Calculated properties

At the GGA-PBEsol level, PbAs2O6 [P-31m] shows a G$_{Hill}$ of 55.65 GPa, an E$_{Hill}$ of 144.8 GPa, an elastic stiffness c11 of 255.2 GPa, an elastic stiffness c12 of 109.1 GPa, an elastic stiffness c13 of 71.78 GPa and an elastic stiffness c33 of 139.9 GPa.